First-principles data

[r2SCAN] RbMgBiCl6 (P312), at 3 GPa: median energy of the optical transitions = 9.190 eV
[TASK] magnesium boron nitride (P4/mmm, tetragonal), +2% biaxial strain in the (001) plane, other dimensions held: median energy of the optical transitions = 9.131 eV